Computed values

fcc iridium (111) surface with one adsorbed titanium atom per cell, surface unit cell of area 102 Å² by r²SCAN => mean Ir-Ti bond length at the interface with the substrate, added-atom bonds only 2.37 Å